Simulation summary

Ru in Fm-3m, in compression along [110], other stresses relaxed by DFT (PBEsol) (remark: past the first instability in r2SCAN) → true compressive stress at 8% compression 58.9 GPa, true compressive stress at 10% compression 78.3 GPa, true compressive stress at 12% compression 98.7 GPa, true compressive stress at 14% compression 119.0 GPa, true compressive stress at 15% compression 122.5 GPa, true compressive stress at 15.5% compression 123.1 GPa
amorphous-phase GeSe2, reaction Se-Se + HBr → Se-Br + H-Se of one molecule with one Se-Se bond, bond length 2.34 Å at one typical site, Se under attack bonded to 1 Se and 1 Ge, leaving Se to 1 Se and 1 Ge, inclined 102° to the bond by rev-vdW-DF2 on r²SCAN+rVV10 geometries (remark: not checked against measurements; a learned potential made the glass) → insertion energy of the intact molecule from the gas phase to a site beside the bond in the empty glass -0.49 eV
hydroxylated HfO2(001) of the monoclinic phase, with 7.6 bridging OH groups per nm², reaction O-TaCl4* + H2O → O-TaCl3(OH)* + HCl (co-reactant's ligand exchange; following O-H* + TaCl5 → O-TaCl4* + HCl; the grafted Ta is bonded to two O of the surface), slab area 1.06 nm² per cell by rev-vdW-DF2//r²SCAN+rVV10 (remark: r2SCAN+rVV10 missed its lab check on barriers; a higher saddle may lie on the way; other bonds change too; the barrier may be largely the molecule's release from another site; the path ends above the lowest product, and the step's own rise may be far lower) → overall energy barrier including desorption (largest rise from any state to a subsequent one) 1.32 eV
clean Ge(100)-p(2×2) surface with asymmetric dimers, O atom (bonded to C, and to Ge of the surface) of intact adsorbed acetone, at a coverage of 0.78/nm² by PBEsol ΔSCF on r²SCAN+rVV10 geometries (remark: not checked against measurements) → core-level O 1s binding-energy shift (relative to O bonded to C in gaseous acetone) -2.64 eV
C vacancy near the interface of SiO2 on the polar faces of 4H-SiC (model 3), site bound to 4 Si in 4H-SiC, 3.8 Å from interface 1, where its (0001) silicon face meets SiO2 by hybrid DFT (HSE06) (remark: one site in one model) → net spin polarization N↑ − N↓ in charge state -2 0.00 μ_B, closest Si–Si distance across the vacancy at charge -2 2.47 Å
gaseous Fe(C5Me5)(C4H4N) (C4H4N has SMILES c1cc[n-]c1), of the crystal in space group P21/c, Z = 4 (primitive cell), ordered model of a disordered structure by rev-vdW-DF2 → magnitude of the molecular dipole 2.43 D, lowest harmonic vibrational frequency 24 cm^-1, mean Fe-N bond length 2.032 Å, mean Fe-C bond length 2.030 Å
amorphous InGaZnO_x (In/Ga/Zn molar ratio 2/3/1), Ga atom (bonded to 4 O; 3.06 Å from the defect) at an O vacancy holding two H (charge 0; as two H on metals; the missing O was bonded to 1 In, 2 Ga and 1 Zn; nearest metals Ga at 2.0 Å, Ga at 2.2 Å, In at 2.3 Å, Zn at 2.8 Å and Ga at 3.4 Å) by DFT (r2SCAN) (remark: not checked against measurements; a learned potential made the glass; with the core hole its sign may differ) → initial-state Ga 1s core-level shift (CLS) from the mean Ga binding energy in the defect-free film 0.00 eV, defect-induced initial-state shift in the Ga 1s binding energy of the same atom -0.14 eV
gas-phase complex formed between ReF6 and (CH3)2NNH2 before protolysis releases HF and leaves Re(CH3N(CH3)NH)F5, S = 1/2 by ωB97X-D3(BJ) → interatomic distance R(Re-F) for the bond cleaved during the reaction 1.88 Å, Mayer bond order (MBO) of the Re–F bond cleaved during the reaction 0.89, interatomic distance R(H-N) for the bond cleaved during the reaction 1.02 Å, Mayer bond order (MBO) of the H–N bond cleaved during the reaction 0.97, Re–N separation for the bond created by the reaction 2.31 Å, MBO(Re–N) for the bond formed during the reaction 0.63